Calculated properties

compound; symmetry; system; method; remark; result
stannite HgCu2GeTe4(001); -; -; the study of adsorption in HSE06 (starting from r2SCAN's structures); -; adsorption energy E_ads of H at the HSE06 level 1.15 eV
ScSbS3(001); #62; slab: large; the study of adsorption in HSE06 (starting from r2SCAN+rVV10's structures); -; adsorption energy E_ads of H at the HSE06 level 1.03 eV
Au2MgTh(110); #225; -; the study of adsorption in HSE06 (starting from r2SCAN's structures); -; "adsorption energy E_ads of H at the HSE06 level -0.345 eV; E_ads of CO (HSE06) -1.46 eV; ΔE_ads(H) − ΔE_ads(CO) (HSE06) 1.11 eV"
Zr2BN(100); #141; -; the study of adsorption in HSE06 (starting from r2SCAN's structures); -; adsorption energy E_ads of H at the HSE06 level -0.88 eV
AlHg2AgS4(001); #121; -; the study of adsorption in HSE06 (starting from r2SCAN's structures); -; adsorption energy E_ads of H at the HSE06 level 0.87 eV
Ni12Y2Si7(10-10); #174; -; the study of adsorption in HSE06 (starting from r2SCAN's structures); -; adsorption energy E_ads of H at the HSE06 level -0.87 eV
Y4CN(101); #74; -; the study of adsorption in HSE06 (starting from r2SCAN's structures); -; adsorption energy E_ads of H at the HSE06 level -1.37 eV
TaCuRb2Se4(001); #70; -; the study of adsorption in HSE06 (starting from r2SCAN+rVV10's structures); -; adsorption energy E_ads of H at the HSE06 level 1.50 eV
MoGe(100); #198; -; the study of adsorption in HSE06 (starting from r2SCAN's structures); -; adsorption energy E_ads of H at the HSE06 level -0.362 eV
TiIr3Al2; P-3m1; (11-20) surface; the study of adsorption in HSE06 (starting from r2SCAN's structures); -; "adsorption energy E_ads of H at the HSE06 level -0.96 eV; adsorption energy E_ads of S at the HSE06 level -2.287 eV; E_ads(H) − E_ads(S) (HSE06) 1.33 eV"
Cu4SbP10(10-11); #160; -; the study of adsorption in HSE06 (starting from r2SCAN's structures); -; "adsorption energy E_ads of H at the HSE06 level -0.254 eV; E_ads of CO (HSE06) -0.74 eV; ΔE_ads(H) − ΔE_ads(CO) (HSE06) 0.49 eV"
Cs5GeAs3(001); #62; -; the study of adsorption in HSE06 (starting from r2SCAN's structures); at this coverage; "adsorption energy E_ads of H at the HSE06 level 0.41 eV; E_ads(H) − E_ads(S) (HSE06) 1.79 eV"
Zr2Mo2C3; C2/m; (31-1) surface; the study of adsorption in HSE06 (starting from r2SCAN's structures); -; "adsorption energy E_ads of H at the HSE06 level -1.00 eV; adsorption energy E_ads of Cl at the HSE06 level -2.32 eV; E_ads(H) − E_ads(Cl) (HSE06) 1.32 eV"
Hf4BN2(130); #63; -; the study of adsorption in HSE06 (starting from r2SCAN's structures); -; adsorption energy E_ads of H at the HSE06 level -1.55 eV
t-VLaO4(100); -; -; the study of adsorption in HSE06 (starting from r2SCAN's structures); -; adsorption energy E_ads of H at the HSE06 level -0.17 eV
Zr5Sn3S; P63/mcm; (0001) surface; the study of adsorption in HSE06 (starting from r2SCAN's structures); -; adsorption energy E_ads of H at the HSE06 level -0.92 eV